compound; symmetry; case; theory; result
rhombohedral Al₂AsSb; R3m; +2% uniaxial strain along [0001]; DFT-LDA; calculated smallest direct gap 0.253 eV
hexagonal CoTe; P6₃/mmc; -; DFT (PBEsol); bulk modulus 135 GPa